At the r2SCAN meta-GGA level, ZnK₃F₆ in P2₁/c, monoclinic shows a magnetisation of 0.072 T and a spin polarisation at Fermi level of -100 %.